Q: What does r²SCAN+rVV10 give for an SnS-type monolayer of GeSe (at +2% biaxial strain, uniform polarization reversal at fixed lattice, s is the path length over all atoms) (remark: not checked against measurements)?
A: The metal off-centering along the armchair direction at s = 0.2 Å is 0.55 Å, the metal off-centering along the armchair direction at s = 0.45 Å is 0.39 Å, the metal off-centering along the armchair direction at s = 0.68 Å is 0.23 Å, the metal off-centering along the armchair direction at s = 1.06 Å is 0.03 Å and the metal off-centering along the armchair direction at s = 1.31 Å is 0.00 Å.